{"formula": "Sc3Al2InN6", "sg": "C2/m", "xc": "MACE-MPA-0 (machine-learned potential)", "polycrystalline transverse sound velocity [km/s]": 5.045, "Debye temperature from elastic constants [K]": 755.7}
{"formula": "wurtzite AlP", "sg": "P63mc", "case": "(11-20) surface, 17.4 Å film", "xc": "DFT (r2SCAN)", "electron affinity (EA) [eV]": 3.71}
{"formula": "BaCa2NBi", "sg": "P4/mmm", "xc": "PET-OMAD-S (machine-learned potential)", "modulus of rigidity (Hill average) [GPa]": 37.11, "polycrystalline Young's modulus (Hill) [GPa]": 87.82, "frequency of the highest optical mode at Γ in the computed cell [cm^-1]": 261.4, "Poisson's ratio (Voigt–Reuss–Hill average)": 0.183, "speed of sound (longitudinal, polycrystalline) [km/s]": 4.173, "polycrystalline transverse sound velocity [km/s]": 2.599}
{"formula": "InGa3Al2N6", "sg": "Cm", "case": "neutral vacant N site (Va_N) (next to 1 Al and 3 Ga), 24-atom supercell, elemental reference states", "xc": "DFT-LDA", "remark": "doubtful: it includes the strain energy of another functional's geometry", "formation enthalpy [eV]": 4.52}
{"formula": "oP10-CrB4", "xc": "TPSS", "electronic density of states near the Fermi level (within about 0.4 eV) [states/eV per atom]": 0.121}
{"formula": "CdHgGa2Al2Te8", "sg": "C2", "xc": "SevenNet-0 (machine-learned potential)", "heat of formation [eV per atom]": -0.41}
{"formula": "Si4Ge3C", "sg": "P-43m", "case": "Al substituting for Si, 1 in 16", "xc": "SCAN", "remark": "doubtful", "electronic density of states near the Fermi level (within about 0.4 eV) [states/eV per atom]": 0.148}
{"formula": "Cs2HfCl6", "sg": "Fm-3m", "case": "S incorporated on the Cl sublattice (S_Cl), substitution level 1/24", "xc": "DFT (PBE)", "cell parameter a [Å]": 10.73, "average distance from the dopant site to its nearest neighbor [Å]": 2.490, "ΔV_atom/V_atom [%]": 0.228}
{"formula": "3C-Ag(1 1 1)", "case": "7.0 Å slab", "xc": "SCC-DFTB (tight binding)", "surface formation energy [J m-2]": 1.09, "measured": "Ag (Fm-3m): mean surface energy = 1.14 J/m² (crystal-vapor)"}
{"formula": "CSi3(11-20)", "sg": "R3m", "case": "5.1 Å slab", "xc": "DFT (PBE)", "average nearest-neighbor distance [Å]": 1.990, "film thickness measured between the outermost atomic centers [Å]": 4.556, "shortest nearest-neighbor distance [Å]": 1.817}
{"formula": "Zr2AlC MAX phase(11-20)", "case": "6.6 Å slab", "xc": "DFT (PBEsol)", "electronic density of states near the Fermi level (within about 0.2 eV) [states/eV per atom]": 0.680}
{"formula": "AlNbTe4", "sg": "P2/m", "case": "nanosheet, 2-layer", "xc": "DFT-LDA", "workfunction [eV]": 5.22}
{"formula": "Al7P4As3", "sg": "R3m", "case": "neutral As vacancy (site 2 of 3), 42-atom cell, from the pure elements", "xc": "DFT (PBE)", "formation enthalpy [eV]": 3.75}
{"formula": "HfO2(0 0 1)", "sg": "Pbca", "case": "5.1 Å slab", "xc": "DFT (PBEsol)", "IP [eV]": 7.32}
{"formula": "Ga3AlAs4", "sg": "Amm2", "case": "neutral vacant Ga site (Va_Ga) (site 1 of 2), 32-atom supercell, elemental reference states", "xc": "DFT (PBEsol)", "remark": "doubtful", "formation enthalpy [eV]": 3.36}
{"formula": "Sc3In2N5", "sg": "Immm", "xc": "HSEsol", "calculated band gap Eg [eV]": 2.22}
{"formula": "MgY2C2", "sg": "P-6m2", "xc": "PET-OMat-S (machine-learned potential)", "heat of formation [eV per atom]": 0.16}
{"formula": "AgCuO", "sg": "Cmme", "case": "neutral Cu on the Ag site (Cu_Ag), 24-atom simulation cell", "xc": "hybrid DFT (HSE06)", "calculated widest DOS gap near the Fermi level EF [eV]": 1.505, "calculated HOMO-LUMO energy gap ΔEHL [eV]": 1.505}
{"formula": "Al2Cu", "sg": "P-3m1", "case": "(0001) surface, 6.2 Å film", "xc": "EAM (force field)", "surface formation energy [J m-2]": 1.01}
{"formula": "Rb2MnS2", "sg": "Ibam", "case": "Cu incorporated on the Mn sublattice (Cu_Mn), substitution level 1/6", "xc": "DFT (r2SCAN)", "remark": "not the ground state", "substitution energy [eV]": 1.89}
{"formula": "TiWO5(1 0 0)", "sg": "Pmn21", "case": "9.4 Å slab", "xc": "DFT (PBEsol)", "IP [eV]": 6.52}
{"formula": "W(1 1 1)", "sg": "Im-3m", "case": "7.4 Å slab", "xc": "DFT (PBE)", "average nearest-neighbor distance [Å]": 2.608, "film thickness measured between the outermost atomic centers [Å]": 5.930, "shortest nearest-neighbor distance [Å]": 2.536}
{"formula": "Cd2I3Cl", "sg": "R-3m", "case": "nanosheet, 2-layer", "xc": "HSE06@PBE", "electron affinity (EA) [eV]": 3.93}
{"formula": "MgSnI6", "case": "nanosheet", "xc": "LAK", "IP [eV]": 6.70}